Calculated properties

[r2SCAN+rVV10] Bi3OTe3 (P6_3/m), (20-21) surface: surface energy σ = 0.37 J/m2
[DFT-r2SCAN] V-Mn-Ga compound V6MnGa (R-3m), (10-14) surface: surface energy σ = 2.29 J/m2
[DFT-r2SCAN] CuAu6Zn2 (P42/mnm), (301) surface: surface energy σ = 0.94 J/m2
[r2SCAN+U] titanium vanadium oxide (Ti2VO4) (Fdd2), (311) surface: surface energy σ = 1.44 J/m2
[DFT-r2SCAN] Th5PSe4 (I4/mmm), (001) surface: surface energy σ = 0.65 J/m2
[DFT-r2SCAN] Ti4SiBi2 (I4/mcm), (110) surface: surface energy σ = 0.86 J/m2
[DFT-r2SCAN] Ba-Ca-Pt-Bi compound Ba2CaPt4Bi4 (Immm), (001) surface: surface energy σ = 0.67 J/m2
[DFT-PBEsol] yttrium molybdenum carbide (YMoC2) (Pnma), (102) surface: surface energy σ = 1.93 J/m2
[DFT-r2SCAN] strontium lanthanum oxide (SrLa2O4) (Fd-3m), (311) surface (remark: perhaps lowered by a distortion): surface energy σ = 0.91 J/m2
[DFT-r2SCAN] KBePO4 (Pna2_1), (010) surface: surface energy σ = 0.64 J/m2
[DFT-r2SCAN] Ce-Ga-Al compound CeGa2Al2 (I4/mmm), (114) surface: surface energy σ = 0.90 J/m2
[DFT-r2SCAN] lithium calcium osmium oxide (LiCa3OsO6) (R-3c), (10-11) surface (remark: may be polar): surface energy σ = 1.36 J/m2
[DFT-r2SCAN] titanium sulfide (Ti3S) (Cmcm), (130) surface: surface energy σ = 1.77 J/m2
[DFT-r2SCAN] Ga3SiCN3 (Pm), (001) surface (remark: may be polar): surface energy σ = 2.17 J/m2
[r2SCAN+rVV10] monoclinic GaTe (C2/m), (20-1) surface: surface energy σ = 0.13 J/m2
[r2SCAN+rVV10] Pb3GeTe4 (P4/mmm), (001) surface: surface energy σ = 0.33 J/m2
[DFT-PBEsol] titanium vanadium carbide (Ti2V2C3) (C2/m), (201) surface: surface energy σ = 2.66 J/m2
[DFT-r2SCAN] Y-Mg-Cu compound Y2MgCu2 (P4/mbm), (221) surface: surface energy σ = 1.23 J/m2
[DFT-r2SCAN] HfZrO4 (P-4m2), (103) surface: surface energy σ = 1.44 J/m2
[DFT-r2SCAN] Cr-Al compound Cr4Al (I4/m), (110) surface (remark: may be polar): surface energy σ = 2.46 J/m2
[DFT-r2SCAN] B2 ScCo, (110) surface, NM calculation: surface energy σ = 2.04 J/m2
[DFT-r2SCAN] sodium terbium molybdenum oxide (Na5TbMo4O16) (I4_1/a), (301) surface (remark: perhaps lowered by a distortion): surface energy σ = 0.50 J/m2
[DFT-r2SCAN] gadolinium mercury sulfide (Gd2HgS4) (Fd-3m), (111) surface: surface energy σ = 0.55 J/m2
[DFT-r2SCAN] Heusler Au2ZrIn (Fm-3m), (110) surface: surface energy σ = 1.14 J/m2